DFT results

## CuNi$_3$Ge$_4$ [Pm, No. 6]
r2SCAN+rVV10 results
total magnetic moment per atom: 0.00 μ_B/atom

## NbTiMg$_2$O$_5$N [Pbca, No. 61]
DFT-r2SCAN results
total magnetic moment per atom: 0.00 μ_B/atom

## Cu$_3$As$_2$ [P-42$_1$m, No. 113]
r2SCAN+rVV10 results
total magnetic moment per atom: 0.00 μ_B/atom

## CoCrLaSi$_2$ [P4/nmm, No. 129]
DFT-PBEsol results
total magnetic moment per atom: 0.00 μ_B/atom

## Hf$_2$Au$_2$O$_5$ [C2/m, No. 12]
DFT-r2SCAN results
total magnetic moment per atom: 0.00 μ_B/atom

## BaGa2GeTe5 [Pm]
DFT-r2SCAN results
total magnetic moment per atom: 0.00 μ_B/atom

## Sc$_2$Ge [I4/mmm, No. 139]
DFT-r2SCAN results
total magnetic moment per atom: 0.15 μ_B/atom

## LiVP$_2$O$_7$ (lithium vanadium pyrophosphate) [C2, No. 5]
r2SCAN+U results
remark: the magnetic order is undecided
total magnetic moment per atom: 0.18 μ_B/atom

## Ru$_3$TiB$_2$ [Pmm2, No. 25]
DFT-r2SCAN results
total magnetic moment per atom: 0.00 μ_B/atom

## Cu$_2$SrF$_6$ [C2/c, No. 15]
DFT-r2SCAN results
remark: the magnetic order is undecided
total magnetic moment per atom: 0.03 μ_B/atom

## AlWO5 [P-3]
r2SCAN+rVV10 results
total magnetic moment per atom: 0.00 μ_B/atom

## NbLaO$_3$ [Pnma, No. 62]
DFT-r2SCAN results
total magnetic moment per atom: 0.00 μ_B/atom

## AgInSe$_2$ (silver indium diselenide) [R-3m, No. 166]
r2SCAN+rVV10 results
total magnetic moment per atom: 0.00 μ_B/atom

## Mo$_2$Au$_2$CoTe$_5$ [R-3m, No. 166]
r2SCAN+rVV10 results
remark: the magnetic order is undecided
total magnetic moment per atom: 0.16 μ_B/atom

## CuMgNiCoSe4 [P63/mmc]
r2SCAN+rVV10 results
total magnetic moment per atom: 0.00 μ_B/atom

## RuAgLaO$_4$ [P2$_1$/c, No. 14]
DFT-r2SCAN results
total magnetic moment per atom: 0.00 μ_B/atom